Simulation summary

formula, symmetry, case, method, remark, result
orthorhombic Mg2VN3, Cmc21, "Ni on the Mg site, defect formation energy minimized over growth conditions", r2SCAN with HSE06 band edges, further charges may be stable, formation energy in the -2 charge state with the Fermi level at the valence band maximum 7.68 eV
cubic LiRuIn2(110) slab, Fm-3m, terminated by LiRuIn2 over LiRuIn2, r2SCAN, -, vacuum work function 4.24 eV
stannite Cu2CdSnTe4, -, hole self-trapping, r2SCAN+rVV10, no self-trapped carrier was found, E_ST 0.00 eV
TiGe2O6, C2/c, V on Ti's site, HSE06, further charges may be stable, ε(+1/0) − E_v 2.16 eV; E_c − ε(+1/0) 2.96 eV; ε(0/-1) − E_v 3.28 eV; E_c − ε(0/-1) 1.84 eV
tetragonal MgIn2SnAs4, I-42m, "C on the As site, defect formation energy minimized over growth conditions", r2SCAN+rVV10 with HSE06 band edges, -, formation energy in the 0 charge state with the Fermi level at the valence band maximum 3.41 eV; formation energy in the -1 charge state with the Fermi level at the valence band maximum 3.44 eV
tetragonal SrCu2O4, I41/a, Sr self-interstitial, r2SCAN with HSE06 band edges, further charges may be stable, ε(+2/+1) − E_v 0.68 eV; E_c − ε(+2/+1) 1.63 eV; ε(+1/0) − E_v 1.75 eV; E_c − ε(+1/0) 0.57 eV
tetragonal Cu2AlBS4, I-4, "Be on the B site, defect formation energy minimized over growth conditions", r2SCAN with HSE06 band edges, further charges may be stable, energy of defect formation with the Fermi level at the gap centre -0.29 eV
PuS2Br2, C2/m, -, r2SCAN+rVV10, -, net magnetic moment μ 0.00 μB per atom
orthorhombic DyAgSe2(001) slab, P212121, "terminated by Se over DyAg, Se and Se, from the bulk band edges", HSE06, 4f levels left out, EA 4.34 eV
o-hafnia, Pca21, Mg–La complex (Mg_Hf–La_Hf), HSE06, the host may rearrange around Mg_Hf(+1), "association energy (La_Hf^-1 + Mg_Hf^+1 -> (La_Hf–Mg_Hf)^0, isolated defects minus complex) 1.22 eV"
monoclinic K(NH3)2Br, C2/c, -, r2SCAN+rVV10, -, calculated energy band gap of an isolated layer 4.88 eV; calculated minimum direct band gap of the monolayer 4.95 eV
triclinic magnesium pyrovanadate, -, "Mg on the vanadium site, atomic position 2i: 0.36, 0.29, 0.86", HSE06, -, "E_ZPL (hole capture, initial charge -1) 2.40 eV; Franck–Condon shift for hole capture at charge -1 1.88 eV; mean phonon energy of the q → q + 1 hole-capture transition with q = -1 61 meV; lower limit of the Huang-Rhys parameter for hole capture at q = -1 30.7; classical energy barrier for hole capture by multiphonon emission at charge -1 0.04 eV"
rhombohedral zinc(II) selenide(11-20) slab, R3m, terminated by ZnSe over ZnSe, r2SCAN, -, out-of-plane displacement of outer zinc atoms (positive away from the slab centre) -0.49 angstrom; out-of-plane displacement of outer selenium atoms (positive away from the slab centre) 0.15 angstrom
BaCuTaS4, P21/m, "(11-2) surface, ending in CuS over BaS", r2SCAN+rVV10, -, out-of-plane displacement of outer copper atoms (positive away from the slab centre) -0.11 angstrom; out-of-plane displacement of outer sulfur atoms (positive away from the slab centre) 0.06 angstrom
La2ZnTiO6, P21/c, Ti vacancy, HSE06, -, ε(0/-2) − E_v 1.31 eV; E_c − ε(0/-2) 3.38 eV; ε(-2/-4) − E_v 1.40 eV; E_c − ε(-2/-4) 3.29 eV
B1 lanthanum nitride(100) slab, -, terminated by LaN over LaN, r2SCAN, -, mean tensile surface stress (τ_11 + τ_22)/2 2.3 N/m